| Crystal | Symmetry | Case | Functional | Remark | Result |
|---|---|---|---|---|---|
| amorphous InGaZnO4 with a low mass density of 5.53 g cm⁻³ | - | O vacancy (charge +1; the missing O was bonded to 3 In and 1 Zn; nearest metals In at 1.9 Å, Zn at 2.2 Å, In at 2.5 Å, In at 2.8 Å and In at 2.9 Å) | HSE06 on r2SCAN geometries | not checked against measurements; a learned potential made the glass; this form is never the stable one in HSE06 | standard deviation of the complete electron paramagnetic resonance line shape from hyperfine coupling to indium, gallium and hydrogen nuclei 272.6 mT; second-moment width √M2 of the full In, Ga and H ESR hyperfine envelope omitting the nucleus with the largest share of M2 28.5 mT; spin participation ratio (as a fraction of a cell of about 170 atoms) 0.046 |
| Al3 Ni2 | No. 164 | nickel atoms randomly occupying aluminum lattice sites, Al-site fraction 20%, overall site fraction 12.0/100, no phonons, direction-averaged | PBEsol + Kubo-Greenwood | not checked against measurements | residual resistivity ρ0 65.0 uOhm cm; ratio of residual resistivity ρ0 to defect content 5.4 μΩ cm per % of sites |